The (0 1 0) facet of CdSiN$_2$ (space group Pna2$_1$, orthorhombic) (film 6.7 angstroms in thickness) was studied in PBEsol, where its electron affinity equals 4.24 eV.
The (11$\bar{2}$0) facet of ZrHfAsP (space group R3m, rhombohedral) (film 7.3 angstroms in thickness) was studied in r²SCAN, where its surface energy equals 1.81 J/m².